MS0 gives CoIn4 (Im-3m) a magnetic moment per atom of 0.24 Bohr magnetons per atom.
DFT-HSE06 predicts that PbMoF6 (R-3) has a magnetic moment per atom of 0.25 Bohr magnetons per atom.
AM05 gives Rb3ReH6 (Fm-3m) a magnetic moment per atom of 0.20 Bohr magnetons per atom.
r2SCAN+D3(BJ) predicts that ordered VS0.5Se1.5 (Pmm2) has a magnetic moment per atom of 0.33 Bohr magnetons per atom.